Computed values

Task: estimate the HSE06 result for Yb₂Eu₂Bi₂O (space group I4/mmm) (biaxially strained by +4.5% in the (001) plane) (remark: 4f moments left out).
Answer: highest spin moment of any atom 6.728 μ_B

Task: estimate the HLE17 result for a sheet of Ga2TeSe (remark: doubtful).
Answer: IP 7.1 eV